Calculated properties

PBE predicts that NbTaLi₂O₆ in R3̄ has an average electron effective mass of 0.62 m_e.
PBE predicts that Al2PAs in Cm (+1.6% biaxial strain in the (001) plane, other dimensions held) (remark: doubtful) has an average electron effective mass of 0.34 m_e.
r2SCAN predicts that Ga₂ScYO₆ in P3̄m1 (+1.5% biaxial strain in the (10-10) plane) has an average electron effective mass of 0.37 m_e.
PBEsol predicts that cadmium diphosphide in I4₁22 (+4.5% shear strain between [110] and [001]) has an average electron effective mass of 0.30 m_e.
LDA predicts that Cd3MnTe4 in Pmm2 (+3% biaxial strain in the (001) plane) has an average electron effective mass of 0.10 m_e.
PBEsol predicts that Bi2VPO8 in I-4 has an average electron effective mass of 2.15 m_e.
PBE gives BST 50/50 in P4/mmm (+0.5% uniaxial strain along [001]) an average electron effective mass of 0.60 m_e.
PBEsol gives CsLiTa2O6 in R3m an average electron effective mass of 0.69 m_e.
PBEsol predicts that Na6SnWO8 in P2 (+2.4% biaxial strain in the (001) plane, other dimensions held) has an average electron effective mass of 0.72 m_e.
PW91 gives GaY5N6 in P-6m2 an average electron effective mass of 0.36 m_e.
PBEsol predicts that LuMgKN₂ in P4̄m2 (at 3 GPa) has an average electron effective mass of 0.34 m_e.
GFN1-xTB (tight binding) predicts that WSSe in P3̄m1 (+1% uniaxial strain along [11-20]) (remark: doubtful) has an average electron effective mass of 0.73 m_e.
PBEsol predicts that Pb₂NaCsBr₆ in P4/mmm (on the lattice of CsNaPb2I6) has an average electron effective mass of 0.26 m_e.
GLLB-SC gives a two-dimensional (2D) nanosheet of GaInSSe (+0.5% biaxial strain in its plane) an average electron effective mass of 0.23 m_e.
PBEsol predicts that ZnGe2O5 in P-1 has an average electron effective mass of 0.25 m_e.
PBEsol predicts that 2H-carborundum in P6₃mc (+1.6% biaxial strain in the (10-10) plane, other dimensions held) has an average electron effective mass of 0.36 m_e. Measurements on unstrained SiC (phase not stated) find an electron mass of 0.6 m_e (mean value).
optB88-vdW gives P2Se5 in Fdd2 (remark: doubtful: the gap is so narrow that the bands may be inverted) an average electron effective mass of 0.78 m_e.
r2SCAN predicts that AuCsC₂N₂ in R3̄ has an average electron effective mass of 0.75 m_e.
GFN1-xTB (tight binding) gives a two-dimensional (2D) nanosheet of MoSSe (-0.75% uniaxial strain in its plane, at right angles to a shortest lattice vector) an average electron effective mass of 0.57 m_e.
PBEsol gives Sn₃ZnO₄ in P4mm an average electron effective mass of 0.51 m_e.
SCAN predicts that ordered PbS₀.₂Te₀.₈ in I4/mmm (at 1.5 GPa) has an average electron effective mass of 0.19 m_e.
r²SCAN+D3(BJ) predicts that β-K2CO3 in C2/c has an average electron effective mass of 0.60 m_e.
r2SCAN gives SrCaTi2O6 in P4/mmm an average electron effective mass of 0.60 m_e.
r2SCAN gives WGe₃O₈ in C2 an average electron effective mass of 0.72 m_e.